Simulation summary

crystal & space group & functional & ΔH$_f$ [eV atom⁻¹] \\
\hline
HfN$_2$TiZr$_2$ & Pm, No. 6 & GGA-PBEsol & -1.37 \\